{"formula": "amorphous In-Zn-O with In:Zn = 5:1", "case": "O atom (bonded to 2 In and 2 Zn; 3.73 Å from the defect) at an O vacancy holding one H (charge -1; as H on metal; the missing O was bonded to 4 In; nearest metals In at 2.0 Å, In at 2.2 Å, In at 2.3 Å, In at 2.4 Å and Zn at 3.3 Å)", "xc": "DFT (r2SCAN)", "remark": "not checked against measurements; a learned potential made the glass; it may ionize in a larger cell; metals trap two of the electrons, and in HSE06 such forms are almost never as stable as charge +1; without the cell's charged background, about 0.2 eV higher per unit of positive charge; with the core hole its sign may differ", "O 1s binding energy shift in the initial-state approximation, relative to the O mean in the pristine film [eV]": 0.04, "initial-state ΔBE(O 1s) vs. the same atom without the defect [eV]": 0.10}
{"formula": "amorphous mixed oxide of indium, gallium and zinc in the atomic proportions 1:3:6", "case": "O atom (bonded to 1 Ga and 3 Zn; 2.67 Å from the defect) at an O vacancy with one H 2.9 Å away (charge -1; as H on metal; the missing O was bonded to 1 Ga and 2 Zn; the metals nearest to the vacant site are Ga at 1.5 Å, Zn at 1.7 Å, Zn at 1.8 Å, Zn at 2.7 Å and Ga at 3.3 Å)", "xc": "DFT (r2SCAN)", "remark": "not checked against measurements; a learned potential made the glass; metals trap two of the electrons, and in HSE06 such forms are almost never as stable as charge +1; without the cell's charged background, about 0.2 eV higher per unit of positive charge; with the core hole its sign may differ", "O 1s binding energy shift in the initial-state approximation, relative to the O mean in the pristine film [eV]": -0.11, "initial-state ΔBE(O 1s) vs. the same atom without the defect [eV]": -0.35}